DFT results

HSE predicts that IrRh (R3̄m) (remark: doubtful: it includes the strain energy of another functional's geometry) has an energy of formation of -0.02 eV per atom.